At the HISS level, an Cl-decorated O vacancy near the SiO₂/Si₃N₄ interface (0.2 Å deep in a-Si₃N₄, measured from interface 1) (remark: one site in one model; a metastable level in HSE06; the same calculation in HSE06 missed its lab check) shows a thermodynamic charge-state transition energy (+1/0) measured from the valence band top of amorphous Si₃N₄ of 3.01 eV.